DFT results

We ran HSE06@PBE on GaB2N3 (space group Imm2) (-1.6% biaxial strain in the (001) plane) and found that its calculated energy band gap is 3.99 eV. As measured, unstrained MnPd (CuAuI type, P4/mmm) has an ordered moment of 4.4 μB (for Mn, 298 K, neutron diffraction). We ran PBEsol on MnPd (space group P4/mmm) (constrained to the NiMn lattice) and found that its D(E) averaged from about 0.2 eV below to about 0.2 eV above EF is 0.601 states/eV per atom, its degree of spin polarisation around EF is -50.77 % and its highest spin magnetic moment among all atomic sites is 3.879 Bohr magnetons.